First-principles data

* Ru$_{2}$BC$_{3}$ (space group Fmm2, No. 42): RPA@r2SCAN (remark: doubtful: it includes the strain energy of another functional's geometry) excess enthalpy over a mechanical mixture of Pmmn RuB$_{2}$ and Pmmn RuC$_{2}$ 45.75 meV atom⁻¹
* MgFe$_{6}$Ge$_{6}$ (space group P6/mmm, No. 191), (10$\bar{1}$1) face, 7.5 Å slab: r2SCAN (remark: doubtful) work function φ 4.4 eV
* YV$_{6}$Sn$_{6}$ (space group P6/mmm, No. 191), Sn-site Ga (6-fold site), 1/18 substitution: HSE06 (remark: doubtful: it includes the strain energy of another functional's geometry) substitution energy -0.1 eV
* AgSbSe3 (space group C2/m): vdW-DF2 D(E) averaged from about 0.4 eV below to about 0.4 eV above E$_{F}$ 0.442 states/eV per atom